Computed values

## PdAu2Ga3 (P-3m1, No. 164)
DFT (r2SCAN) results
net magnetic moment: 0.0 μB per atom

## Tl2Cu2SnTe4 (Fmm2)
strained cells' levels (r2SCAN, without spin-orbit coupling) results
electrons' deformation potential: 1.3 eV

## SrMg3SnN4 (Cm, No. 8)
r2SCANh results
computed band gap: 2.1 eV

## BaCuGa (P213, No. 198)
DFT (r2SCAN) results
phonon-limited resistivity at 300 K along the best direction: 70.90 μΩ cm

## ordered LaI1.5Cl1.5 (P-6, No. 174)
DFT (r2SCAN) results
lattice thermal conductivity in its best direction at 300 K by the Boltzmann equation in r2SCAN: 1.27 W/(m K)

## Zn2TeS (I-42d)
hybrid DFT (HSE06) results
computed least direct gap: 2.51 eV
computed band gap with spin-orbit coupling: 2.37 eV
experiment: ZnS0.5Te0.5 (alloy): band gap = 2.36 eV

## gamma-Ca2SiO4 (Pnma, No. 62), temperature: 300
hybrid DFT (HSE06) results
lattice thermal conductivity in its best direction at 300 K by the Boltzmann equation in HSE06: 8.24 W/(m K)
mean lattice thermal conductivity with one isotope of each element at 300 K by the Boltzmann equation in HSE06: 7.00 W/(m K)
share of the heat-carrying phonons' scattering that is by four-phonon collisions at 300 K by the Boltzmann equation in HSE06: 4.8 %
free path beyond which half of the heat is carried at 300 K by the Boltzmann equation in HSE06: 27.8 nm
lattice thermal conductivity along a at 300 K by the Boltzmann equation in HSE06: 4.98 W/(m K)
lattice thermal conductivity along b at 300 K by the Boltzmann equation in HSE06: 7.40 W/(m K)

## PbIn2O5 (Cmcm)
DFT (r2SCAN) results
shear modulus: 44 GPa
Young's modulus: 119 GPa

## Cd(C6H6PO2)Cl·H2O (C2/c, No. 15)
r2SCAN+rVV10 results
density: 2.39 g/cm³
energy above competing phases: 132 meV/atom
cohesive energy: 4.59 eV/atom

## Cu2MgGeSe4 (I-42m)
r2SCAN+rVV10 results
net magnetic moment: 0.0 μB per atom

## RbCu2TaSe4 (Ama2)
r2SCAN+rVV10 results
density: 5.66 g/cm³
energy above competing phases: -11 meV/atom
cohesive energy: 4.39 eV/atom

## CuGaTeS (Cc, No. 9)
r2SCANh results
computed band gap: 1.6 eV

## Cu2Ga2SeS3 (C2, No. 5)
HSE06 with spin-orbit coupling where it matters, at 300 K results
density-of-states mass of the holes in HSE06: 0.77 mₑ

## GaSiTe (R-3m, No. 166), start: r²SCAN
G0W0@r2SCAN results
least direct gap by G0W0 from r2SCAN: 1.91 eV
excess of the least direct gap over the band gap by G0W0 from r2SCAN: 0.45 eV

## Ba5NbN5 (Pbcm, No. 57)
a photodiode's simulation (drift-diffusion, with HSE06's gap and AMSET on r2SCAN's bands) results
photodiode bandwidth: 1.47 GHz
bandwidth-efficiency product: 1.47 GHz
saturation current density: 152.2 A/cm²
quantum efficiency at 355 nm: 100 %

## NaCu6ScO8 (Pm-3)
r2SCAN+U results
formation energy: -1.4 eV per atom

## Cu2ZnGeSe2S2 (C2, No. 5)
DFT (r2SCAN) results
volume: 20 Å³ per atom

## AgAlBr4 (P-42c, No. 112)
hybrid DFT (HSE06) results
computed least direct gap: 4.57 eV
density: 3.42 g/cm³
energy above competing phases: -48 meV/atom

## PbSnSe2 (R-3m, No. 166)
r2SCAN+rVV10 results
shear modulus: 32 GPa
Young's modulus: 80 GPa

## Cd3Ti2O7 (Cmc21)
an optimally tuned hybrid with spin-orbit coupling results
computed band gap: 3.8 eV

## CaPd2P2 (I4/mmm, No. 139)
DFT (r2SCAN) results
resistivity at 300 K of a square wire 8 nm wide in r2SCAN, with any correction for spin-orbit coupling: 20.0 μΩ cm
Drude lifetime of the electrons at 300 K: 9.4 fs
phonon-limited resistivity at 77 K by Ziman's formula in r2SCAN, with any correction for spin-orbit coupling: 3.48 μΩ cm
plasma energy in r2SCAN: 5.10 eV
rise of the phonon-limited resistivity with temperature at 300 K in r2SCAN, with any correction for spin-orbit coupling: 0.362 % per K
ratio of the highest to the lowest resistivity by direction in r2SCAN, with any correction for spin-orbit coupling: 2.65

## Ba5Sb2O2(100) surface (Cc, No. 9)
r2SCAN+rVV10 results
remark: may be polar
surface energy: 0.5 J/m²

## BaBi2O4 (C2/m), (401) surface
r2SCAN+rVV10 results
surface energy: 0.3 J/m²

## ZnInGaTe4(101) surface (I-4, No. 82)
DFT (r2SCAN) results
surface energy: 0.3 J/m²